DFT results

Within r2SCAN meta-GGA, a freestanding 2.99-nm-thick (0001)-oriented thin film of hexagonal Ru in P63/mmc (14 atomic layers, with 7.9 H atoms/nm² adsorbed in an ordered layer on the top face) is found to have an electronic density of states D(E_F) per atom of the conducting material of 0.923 states/(eV atom).
Within r2SCAN on PBEsol geometries, randomly distributed substitutional Ti on Rh sites in cubic Rh in Fm-3m (12.0 per 100 lattice sites) is found to have a density of states at the Fermi level of 1.0 states/(eV atom).
A freestanding 1.28-nm-thick (0001)-oriented thin film of hexagonal WC in P-6m2 (9 atomic layers, both faces W-terminated, with 6.8 H atoms/nm² adsorbed in an ordered layer on the top face) was studied in PBEsol + non-self-consistent spin-orbit coupling on rescaled r2SCAN geometries, where its electronic density of states D(E_F) per atom of the conducting material equals 0.304 states/(eV atom).
Randomly distributed substitutional Sn on Al sites in cubic RuAl in Pm-3m (25.0 per 100 lattice sites, or 50% of the Al sites) was studied in DFT (PBEsol), where its density of states at the Fermi level equals 0.50 states/(eV atom).
Within DFT (PBEsol), randomly distributed substitutional Zn on Si sites in orthorhombic NiSi in Pnma (3.1 per 100 lattice sites, or 6% of the Si sites) is found to have a density of states at the Fermi level of 0.25 states/(eV atom).
A free-standing [110] nanowire (d = 0.8 nm) of cubic Al2Sc in Fd-3m (15 atoms per repeat, as Al10Sc5) was studied in r2SCAN meta-GGA (remark: magnetic here, unlike the bulk, perhaps spuriously), where its density of states at the Fermi level equals 0.273 states/(eV atom).
Randomly distributed substitutional Sb on Ir sites in cubic Ir in Fm-3m (2.9 per 100 lattice sites) was studied in DFT (PBEsol), where its density of states at the Fermi level equals 0.89 states/(eV atom).
Within r2SCAN on PBEsol geometries, randomly placed Nb atoms on W sites in W in Im-3m (6.0 per 100 lattice sites) is found to have a density of states at the Fermi level of 0.39 states/(eV atom).